First-principles data

With HSE06-D3(BJ)//r2SCAN+rVV10, we obtain for the etch step (*O)3SiF + HF(g) + H2O(g) → (*O)2SiF2 + *OH + H2O(g) (HF breaking the Si-O back bond, with H2O as the proton's relay) on amorphous SiO₂ surface with 4.1 OH nm⁻² (at a site where one Si atom starts bonded to F at 1.59, O at 1.60, O at 1.62, O at 1.63 Å, 1.45 nm² cell) (remark: not checked against measurements; a better way to the gas may need less; one patch of a glass that a learned potential made; one site of one small amorphous model; the reference surface relaxed to a lower form; the surface is metastable, as it has a lower form) a desorption energy of the volatile product of 0.58 eV.

With r2SCAN+rVV10, we obtain for the reaction H* + H* → H2(g) (recombinative desorption) at neighbouring atoms of two dimers in one row (Si-H and Si-H) on otherwise clean Si(001)-2×1, with one Ge atom in the nearest like top site that isn't bonded to the site (2.36 nm² cell) (remark: not checked against measurements; a bare dimer is flat rather than buckled in some state; includes a rearrangement after desorption) a desorption energy of the gas-phase product of -0.17 eV.

Calculations on the etch step (*O)(*Si)(*SiH)SiF + HF(g) + H2O(g) → (*Si)(*SiH)SiF2···*OH + H2O(g) (HF adding across the Si-O back bond, with H2O as the proton's relay; O inserted in one of its back bonds) on Si(100)-(2×1), with one H on each dimer atom (1.18 nm² cell) with rev-vdW-DF2//r2SCAN+rVV10 (remark: not checked against measurements; a better way to the gas may need less) yield a desorption energy E_des of the volatile product of 0.73 eV.

Calculations on the reaction O-H* + WF6 → O-WF5* + HF (first ligand exchange) on hydroxylated monoclinic HfO2(001), with 7.6 bridging OH per nm² (1.06 nm² cell) with HSE06-D3(BJ)//r2SCAN+rVV10 (remark: not checked against measurements; includes a rearrangement after desorption; other bonds change too) yield an E_des of the gas-phase product of -1.04 eV.